Simulation summary

Calculations on CoH(PF3) on Co/Si-terminated CoSi2(110) with rev-vdW-DF2 (remark: this method missed its lab check) yield a formation energy referenced to solid Co and gas-phase HF, PH3 and H2 of -3.42 eV.
Calculations on SiH2CH3* on Si-terminated RhSi(011) (MnP prototype, b < a < c) at a preadsorbed Rh coverage of 20.2 nm⁻² (1.58 nm² cell) with optB88-vdW//rev-vdW-DF2 (remark: the same calculation in rev-vdW-DF2 missed its lab check on clean surfaces) yield a formation energy E_f with respect to gaseous CH4, SiH4 and H2 of -2.36 eV and an E_ads − E_ads(clean surface), positive if weaker of -1.43 eV.
Calculations on CH2CHCH2 adsorbed on Ni-terminated δ-Ni2Si(100) (axes b < a < c) precovered with 11.5 Si per nm² (1.05 nm² cell) with rev-vdW-DF2 (remark: this method missed its lab check on clean surfaces; the surface itself rearranges) yield a formation energy relative to CH4(g) and H2(g) of 1.38 eV and an E_ads − E_ads(clean surface), positive if weaker of -0.56 eV.
With HSE06 hybrid DFT, we obtain for tin substituting for gallium near the interface of amorphous Al2O3 on amorphous InGa3Zn2O8 (0.7 Å into the amorphous InGa3Zn2O8 from interface 1, at a site bonded to 4 O, Fermi level at the VBM of amorphous InGa3Zn2O8, against grey Sn and α-Ga) (remark: one site in one model; a hybrid's energy for a metal is a doubtful reference; not checked against measurements) a ΔE_f, charge state +1 of -1.30 eV and a ΔE_f, charge state 0 of 2.04 eV.
Calculations on IrCl(CO)* on Al/Ir-terminated IrAl(110) precovered with 4.9 I*/nm² (1.02 nm² cell) with optB88-vdW//rev-vdW-DF2 (remark: the same calculation in rev-vdW-DF2 missed its lab check on clean surfaces) yield a formation energy relative to Ir(s), CH4(g), H2O(g), HCl(g) and H2(g) of 0.93 eV and an E_ads − E_ads(clean surface), positive if weaker of 0.43 eV.
With rev-vdW-DF2, we obtain for OH adsorbed on the Mo(110) surface precovered with 3.6 × 10^14 PF3/cm² (1.12 nm² cell) (remark: this method missed its lab check on clean surfaces) a formation energy relative to H2O(g) and H2(g) of -1.58 eV and an E_ads − E_ads(clean surface), positive if weaker of -0.17 eV.
With RPBE//rev-vdW-DF2, we obtain for Al* on Rh(211) with 5.6 pre-adsorbed Al* per nm² (1.07 nm² cell) (remark: the same calculation in rev-vdW-DF2 missed its lab check on clean surfaces) an E_f vs. bulk Al of -1.14 eV and an E_ads − E_ads(clean surface), positive if weaker of 0.67 eV.
With HISS, we obtain for N on Si's site near the interface of pseudomorphic Si0.75Ge0.25 on Si(001) (0.3 Å into the Si0.75Ge0.25 from interface 1, at a site bonded to 1 Ge + 3 Si, Fermi level at the VBM of Si0.75Ge0.25, against N2 molecules and Si) (remark: one site in one model; not checked against measurements) a ΔE_f, charge state +1 of 1.55 eV, a ΔE_f, charge state 0 of 1.67 eV and a ΔE_f, charge state -1 of 2.51 eV.